Simulation summary

Na3LiS4 (sodium lithium sulfide) (space group Amm2) by SevenNet-0 (machine-learned potential) (remark: doubtful: it relaxed to a cell whose proportions differ from the given one's by over 8%; without LO-TO splitting) => highest optical phonon frequency at Γ 436 cm⁻¹